Calculated properties

compound  case  method  remark  Ge 3d5/2 binding energy (referenced to the vacuum level of the adsorbate-free surface, calibrated to one measured line) [eV]  E$_{B}$(Ge 3d5/2) − E$_{B}$(substrate Ge 3d5/2) [eV]
bare Ge(100), with buckled dimers (p(2×2))  surface Ge atom (bonded to 3 Ge, and to C of the adsorbate; 0.4 Å below the adsorbate-free surface's top heavy atom; one of 2 alike) beside the adsorbed product of the step InMe2* → InMe* + Me* (earlier: InMe3 dissociates at its bond to Me), coverage 0.78 per nm²  HSE06 ΔSCF on r²SCAN+rVV10 geometries  its lab check passed, but had no case like this; a 3p hole stands in for the 3d one; the product may have lower forms  33.82  0.00
bare Si0.5Ge0.5(100), with buckled dimers (p(2×2))  surface Ge atom (bonded to 3 Si, and to Pt of the adsorbate; 0.6 Å below the adsorbate-free surface's top heavy atom) beside reacted Pt(MeCp)Me3 (split into C8H13Pt (on Ge and Si) and CH3 (on Si)), coverage 0.82 per nm²  HSE06 ΔSCF on r²SCAN+rVV10 geometries  its lab check passed, but had no case like this; one random arrangement of the alloy; a 3p hole stands in for the 3d one; other products may be lower  34.57  0.63